First-principles data

Within PBEsol ΔSCF on r2SCAN+rVV10 geometries, a C atom (in a molecule with no bond to the surface; bonded to 2 H, N and C; one of 3 alike) of intact adsorbed NEt3 on amorphous SiO2 with 4.1 OH per nm² (coverage 0.69 per nm²) (remark: its lab check passed, but had no case like this; one small patch, and a learned potential made the glass; the surface is metastable, as it has a lower form; at best metastable, as a reacted form is lower) is found to have a C 1s core-level binding energy (CLBE, from the surface's pre-adsorption vacuum level, aligned to one measured peak) of 291.28 eV.